First-principles data

fluorinated monoclinic HfO2(-111) with 18.3 F per nm², after 4.6 exchanges per nm² of O for 2 F, one impact of a neutral 25 eV Ar atom, normally incident, aim offset 0.1 Å from the highest Hf atom, line passing F (1.2 Å above the top) at 1.35 Å and F (1.0 Å above the top) at 1.67 Å, slab 0 K, depth origin at the host's highest atom, increasing downward, negative above by r2SCAN molecular dynamics (remark: the total energy wasn't well conserved; one trajectory, not a mean) -> ΔE_pot(t = 42.8 fs) 5.88 eV, ΔE_pot(t = 53.2 fs) 8.08 eV, ΔE_pot(t = 64 fs) 9.32 eV, ΔE_pot(t = 74.9 fs) 8.60 eV, ΔE_pot(t = 115.3 fs) 8.48 eV, ΔE_pot(t = 407.6 fs) 7.57 eV
H-passivated Si(110) (one H per top-layer Si) after substitution of F for H at 0.8 nm⁻², recoil ejection of F from the surface, one trajectory with 7.016 eV imparted along the outward normal to the topmost atom, F, held to the surface by 1 F-Si bond, 1.25 nm² surface cell at 0 K by r2SCAN molecular dynamics -> ΔE_pot(t = 6.61 fs) 1.31 eV, ΔE_pot(t = 14.26 fs) 2.85 eV, ΔE_pot(t = 23.14 fs) 3.97 eV, ΔE_pot(t = 33.64 fs) 4.80 eV, ΔE_pot(t = 45.64 fs) 5.37 eV, ΔE_pot(t = 60.64 fs) 5.66 eV